First-principles data

transition-state theory on rev-vdW-DF2//r2SCAN+rVV10 gives the reaction BCl3(g) → BCl2* + Cl* (dissociative adsorption) at the two atoms of one dimer (bare Si and bare Si) on otherwise Cl-passivated Si(001)-(2 × 1) surface (simulation cell of area 2.36 nm²) (remark: r2SCAN+rVV10 missed its lab check on barriers; a barrierless path may exist) a log10(k/s⁻¹) from the adsorbed state at 800 °C of 11.6.

transition-state theory on RPBE//r2SCAN+rVV10 gives the reaction H* + H* → H2(g) (recombinative desorption) at neighbouring atoms of two dimers in one row (Si-H and Si-H) on otherwise adsorbate-free Si0.75Ge0.25(001)-2×1 (surface supercell of 2.41 nm²) (remark: r2SCAN+rVV10 missed its lab check on barriers; one random arrangement of the alloy) a log10 of the rate coefficient for crossing the barrier, in s⁻¹, at 400 °C of 0.4, a log10 of the rate coefficient for crossing the barrier, in s⁻¹, at 600 °C of 3.3, a log10 of the rate coefficient for crossing the barrier, in s⁻¹, at 800 °C of 5.2 and a log10 of the rate coefficient for crossing the barrier, in s⁻¹, at 1000 °C of 6.5.

transition-state theory on rev-vdW-DF2//r2SCAN+rVV10 predicts that the reaction CH3* + H* → CH2* + H2(g) (elimination from an adsorbed fragment; the group's H leaves with the other site's H) at two neighbouring top atoms (Ga-CH3 and Ga-H) on H-passivated GaN(0001), except at the reaction site (θ_H = 0.75 ML, cell area 1.05 nm²) (remark: not checked against measurements) has a log10 of the rate coefficient for crossing the barrier, in s⁻¹, at 700 °C of 0.3, a log10 of the rate coefficient for crossing the barrier, in s⁻¹, at 900 °C of 2.3 and a log10 of the rate coefficient for crossing the barrier, in s⁻¹, at 1100 °C of 3.7.

transition-state theory on r2SCAN+rVV10 gives the etch step *AlBr2 + *Br → AlBr3(g) (the Al is an adatom, and takes Br from the terrace) on RuAl(110) with 4.0 Br per nm² on its terrace (cell area 1.00 nm²) (remark: not checked against measurements; r2SCAN+rVV10's magnetism here may be an artefact; the products lie above the transition state) a log10 of the rate coefficient for barrier crossing in s⁻¹ at 25 °C of 10.8, a log10 of the rate coefficient for barrier crossing in s⁻¹ at 250 °C of 11.5 and a log10 of the rate coefficient for barrier crossing in s⁻¹ at 600 °C of 11.8.

transition-state theory on rev-vdW-DF2//r2SCAN+rVV10 predicts that the reaction SiH2* → Si* + H2(g) (elimination from an adsorbed fragment; the group's H leaves with one of its own H atoms) bridging the two atoms of one dimer (Ge and Ge) on Si(001)-(2×1) with its surface layer replaced by Ge, otherwise H-covered (surface supercell of 2.36 nm²) (remark: not checked against measurements; a higher saddle may lie on the way) has a log10 of the rate coefficient for crossing the barrier, in s⁻¹, at 400 °C of 0.9, a log10 of the rate coefficient for crossing the barrier, in s⁻¹, at 600 °C of 3.6, a log10 of the rate coefficient for crossing the barrier, in s⁻¹, at 800 °C of 5.4 and a log10 of the rate coefficient for crossing the barrier, in s⁻¹, at 1000 °C of 6.6.

transition-state theory on HSE06-D3(BJ)//r2SCAN+rVV10 gives the reaction H* + H* → H2(g) (recombinative desorption) at two bonded surface atoms (Al-H and N-H) on otherwise clean GaN(10-10) (1.32 nm² cell) (remark: r2SCAN+rVV10 missed its lab check on barriers) a log10 of the rate coefficient for crossing the barrier, in s⁻¹, at 700 °C of 3.5, a log10 of the rate coefficient for crossing the barrier, in s⁻¹, at 900 °C of 5.2 and a log10 of the rate coefficient for crossing the barrier, in s⁻¹, at 1100 °C of 6.4.

transition-state theory on ωB97M-V//r2SCAN+rVV10 predicts that the reaction N2H4(g) → N2H3* + H* (dissociative adsorption; N2H3 goes to the Al rest atom and H to the Al adatom) at an adatom and the nearest rest atom (bare Al and bare Al) on AlN(0001)-(2×2)-Al_ad, clean surface (surface supercell of 1.00 nm²) (remark: r2SCAN+rVV10 missed its lab check on barriers) has a log10(k/s⁻¹) from the adsorbed state at 1100 °C of 10.6, a log10(k/s⁻¹) from the adsorbed state at 1350 °C of 11.1 and a log10(k/s⁻¹) from the adsorbed state at 1600 °C of 11.4.

transition-state theory on rev-vdW-DF2//r2SCAN+rVV10 predicts that the reaction N-InMe2* + NH3 → N-InMe(NH2)* + CH4 (co-reactant's ligand exchange; following N-H* + InMe3 → N-InMe2* + CH4; the grafted In is bonded to one N and two NH2 of the surface) on β-Si3N4(0001) with 6.0 NH2 and 6.0 NH per nm² (1.50 nm² cell) (remark: r2SCAN+rVV10 missed its lab check on barriers) has a log10(k/s⁻¹) from the adsorbed state at 300 °C of 2.0 and a log10(k/s⁻¹) from the adsorbed state at 400 °C of 3.6.

transition-state theory on HSE06-D3(BJ)//r2SCAN+rVV10 predicts that the etch step (*Ge)2(*GeH)GeF + HF(g) + HF(g) → (*Ge)2GeF2 + *GeH2 + HF(g) (HF breaking the Ge-Ge dimer bond, with a second HF as the proton's relay) on (2×1)-reconstructed Ge(100) surface with each dimer atom capped by a single H (in-plane cell area of 1.28 nm²) (remark: r2SCAN+rVV10 missed its lab check on barriers; a higher saddle may lie on the way) has a log10(k/s⁻¹) for barrier crossing from the adsorbed state at 25 °C of -15.6, a log10(k/s⁻¹) for barrier crossing from the adsorbed state at 250 °C of -3.6 and a log10(k/s⁻¹) for barrier crossing from the adsorbed state at 600 °C of 2.8.

transition-state theory on rev-vdW-DF2//r2SCAN+rVV10 gives the etch step CH3F(g) → CH3 (on 3 Mo) + F (on 3 Mo) (CH3F breaking its C-F bond) on clean Mo(110) slab (cell area 1.12 nm²) (remark: not checked against measurements; its electronic state is in doubt) a log10(k/s⁻¹) from the adsorbed state at 25 °C of 2.0, a log10(k/s⁻¹) from the adsorbed state at 250 °C of 6.4 and a log10(k/s⁻¹) from the adsorbed state at 600 °C of 8.9.

transition-state theory on HSE06-D3(BJ)//r2SCAN+rVV10 with a ωB97M-V cluster correction gives the etch step (*O)3Si(SH) + HF(g) + H2O(g) → (*O)2SiF(SH) + *OH + H2O(g) (HF breaking the Si-O back bond, with H2O as the proton's relay) on α-cristobalite SiO2(101) slab terminated by 4.9 single Si–OH groups per nm² of surface (in-plane cell area of 1.63 nm²) (remark: r2SCAN+rVV10 missed its lab check on barriers; the products lie above the transition state) a log10(k/s⁻¹) for barrier crossing from the adsorbed state at 25 °C of -11.6, a log10(k/s⁻¹) for barrier crossing from the adsorbed state at 250 °C of -1.1 and a log10(k/s⁻¹) for barrier crossing from the adsorbed state at 600 °C of 4.6.

transition-state theory on HSE06-D3(BJ)//r2SCAN+rVV10 with a ωB97M-V cluster correction gives the reaction C-H* + HfCl4 → C-HfCl3* + HCl (ligand exchange on a hydrogen-ended surface) on diamond(111), with one H on each top C atom (surface supercell of 0.88 nm²) (remark: not checked against measurements) a log10(k/s⁻¹) from the adsorbed state at 300 °C of -18.4 and a log10(k/s⁻¹) from the adsorbed state at 400 °C of -13.8.

transition-state theory on RPBE//r2SCAN+rVV10 predicts that the reaction H* + H* → H2(g) (recombinative desorption) at the two atoms of one dimer (Si-H and Si-H) on H-terminated Si(001)-(2×1) with one As atom in the nearest equivalent surface site not bonded to the reaction site (no H on As, 2.36 nm² surface cell) (remark: r2SCAN+rVV10 missed its lab check on barriers) has a log10 of the rate coefficient for crossing the barrier, in s⁻¹, at 400 °C of -5.1, a log10 of the rate coefficient for crossing the barrier, in s⁻¹, at 600 °C of -0.8, a log10 of the rate coefficient for crossing the barrier, in s⁻¹, at 800 °C of 1.8 and a log10 of the rate coefficient for crossing the barrier, in s⁻¹, at 1000 °C of 3.7.

transition-state theory on rev-vdW-DF2//r2SCAN+rVV10 gives the etch step *Al + *H → AlH(g) (the Al is an adatom, and takes H from the terrace) on Al(111) with 0.9 H per nm² on its terrace (1.10 nm² cell) (remark: not checked against measurements; the products lie above the transition state; the saddle may be that of another motion) a log10 of the rate coefficient for barrier crossing in s⁻¹ at 25 °C of 11.7.

transition-state theory on HSE06-D3(BJ)//r2SCAN+rVV10 predicts that the ligand transfer O* + NbF5 → O-NbF4* + F*, which hands F to a top Ti atom (originally bonded to 5 O) on bare anatase TiO2(101) surface (cell area 1.55 nm²) (remark: not checked against measurements; a higher saddle may lie on the way) has a log10(k/s⁻¹) from the adsorbed state at 150 °C of 8.1, a log10(k/s⁻¹) from the adsorbed state at 250 °C of 8.9 and a log10(k/s⁻¹) from the adsorbed state at 350 °C of 9.5.

transition-state theory on ωB97M-V//r2SCAN+rVV10 predicts that the reaction O-H* + AlMe2(OiPr) → O-AlMe(OiPr)* + CH4 (first ligand exchange) on β-phase Ga2O3(010) surface after hydroxylation, with areal densities of 5.8 nm⁻² for terminal OH and 5.8 nm⁻² for bridging OH (surface supercell of 1.37 nm²) (remark: r2SCAN+rVV10 missed its lab check on barriers) has a log10(k/s⁻¹) from the adsorbed state at 100 °C of 2.9, a log10(k/s⁻¹) from the adsorbed state at 200 °C of 4.8, a log10(k/s⁻¹) from the adsorbed state at 300 °C of 6.0 and a log10(k/s⁻¹) from the adsorbed state at 400 °C of 6.9.

transition-state theory on r2SCAN+rVV10 predicts that the reaction O-H* + Zr(NMe2)4 → O-Zr(NMe2)3* + HNMe2 (first ligand exchange) on hydroxylated m-ZrO2(-111) with 4.5 bridging OH groups per nm² (surface supercell of 1.33 nm²) (remark: this method missed its lab check on barriers; a higher saddle may lie on the way; a lower path may exist) has a log10(k/s⁻¹) from the adsorbed state at 100 °C of 8.3, a log10(k/s⁻¹) from the adsorbed state at 200 °C of 9.3, a log10(k/s⁻¹) from the adsorbed state at 300 °C of 10.0 and a log10(k/s⁻¹) from the adsorbed state at 400 °C of 10.4.

transition-state theory on rev-vdW-DF2//r2SCAN+rVV10 predicts that the reaction Zn (adatom) + Al (top layer) → Zn (top layer) + Al (adatom) (an adatom's exchange into the top layer) on bare AlAs(110) surface (surface supercell of 1.36 nm²) (remark: not checked against measurements) has a log10 of the rate coefficient for crossing the barrier, in s⁻¹, at 400 °C of 1.3, a log10 of the rate coefficient for crossing the barrier, in s⁻¹, at 550 °C of 3.4 and a log10 of the rate coefficient for crossing the barrier, in s⁻¹, at 700 °C of 4.8.

transition-state theory on r2SCAN+rVV10 gives the etch step *RhBr + *Br → RhBr2(g) (the Rh is an adatom, and takes Br from the terrace) on Rh(111) with 1.0 Br/nm² on the terrace (cell area 0.99 nm²) (remark: not checked against measurements; r2SCAN+rVV10's magnetism here may be an artefact; the products lie above the transition state; the saddle may be that of another motion) a log10 of the rate coefficient for barrier crossing in s⁻¹ at 25 °C of 10.4, a log10 of the rate coefficient for barrier crossing in s⁻¹ at 250 °C of 11.2 and a log10 of the rate coefficient for barrier crossing in s⁻¹ at 600 °C of 11.7.

transition-state theory on rev-vdW-DF2//r2SCAN+rVV10 gives the reaction Si (adatom) + Ga (top layer) → Si (top layer) + Ga (adatom) (an adatom's exchange into the top layer) on clean GaN(11-20) (1.14 nm² cell) (remark: not checked against measurements; its electronic state is in doubt) a log10 of the rate coefficient for crossing the barrier, in s⁻¹, at 700 °C of 8.4, a log10 of the rate coefficient for crossing the barrier, in s⁻¹, at 900 °C of 9.2 and a log10 of the rate coefficient for crossing the barrier, in s⁻¹, at 1100 °C of 9.7.